DFT results

m-HfO2 (P21/c), clamped to the polar phase's (101) plane at -3% biaxial strain, in its own lowest orientation; HSE06 on r²SCAN+rVV10 geometries (remark: not checked against measurements; the monoclinic phase is strongly distorted); computed bandgap 6.23 eV